Formula & Case & Theory & Remark & Result \\
\hline
amorphous In-Ga oxide (In:Ga = 1:1) & Ga atom (bonded to 4 O; 1.83 Å from the defect) at an O vacancy (charge +2; the missing O was bonded to 1 In and 2 Ga; nearest metals Ga at 1.7 Å, Ga at 1.8 Å, In at 2.1 Å, Ga at 3.0 Å and Ga at 3.2 Å) & r2SCAN meta-GGA & not checked against measurements; a learned potential made the glass; without the cell's charged background, about 0.2 eV higher per unit of positive charge; with the core hole its sign may differ & initial-state Ga 1s core-level binding energy shift relative to the Ga average in the defect-free film -0.09 eV; ΔE$_B$(Ga 1s, initial state) with respect to the same site in the defect-free cell -0.08 eV \\
amorphous InGaZnO4 & O atom (bonded to 1 Ga and 3 Zn; 3.24 Å from the defect) at an O vacancy holding two H (charge +2; as one H on metal and a hydroxyl; the missing O was bonded to 3 In and 1 Zn; nearest metals In at 2.0 Å, In at 2.3 Å, In at 2.4 Å, Zn at 2.4 Å and Zn at 3.0 Å) & HSE06 on r2SCAN geometries & such values missed their lab check; a learned potential made the glass & ¹⁷O C_Q -2.44 MHz \\
a free-standing (101) film of 4 cation layers cut from anatase (I41/amd) TiO2 & 2×1 cell, with 2 × (O added as a peroxide) on each face per 39 Å² cell & r2SCAN+rVV10 & not checked against measurements & layer-averaged bond length for cation layer 1 (layer 1 outermost, both faces averaged) 1.966 angstrom; layer-averaged bond length for cation layer 2 (layer 1 outermost, both faces averaged) 1.943 angstrom \\
H-terminated Si(110) & reaction Si3H8(g) + H* → Si2H5* + SiH4(g) (exchange with a surface group; the molecule's Si atom gives one of its own H atoms to the leaving group, and takes the surface's) at a surface Si atom, 1.25 nm² simulation cell & r2SCAN+rVV10 & not checked against measurements & adsorption energy prior to reaction, negative for binding -0.31 eV; overall reaction energy, from separated reactants to separated products -0.21 eV; energy of reaction from isolated reactants to adsorbed products, before any product desorbs -0.37 eV; desorption energy E$_{des}$ (gaseous product) 0.15 eV \\